Simulation summary

## B1 KF, at 7.5 GPa
GW (G0W0 from PBE) results
computed band gap: 10.68 eV
experiment: KF (rocksalt, Fm-3m) at ambient pressure: band gap 10.7 eV